When an O atom (bonded to 2 Ga and 1 Zn at 1.81 to 1.94 Å) in amorphous InGaZnO₄ cooled from the melt at 3 K/ps (melt-quench model no. 2, without defects) is calculated with r²SCAN (remark: such values missed their lab check; a learned potential made the glass), the ¹⁷O NMR quadrupolar coupling parameter C_Q is 5.68 MHz and the η (EFG) is 0.86.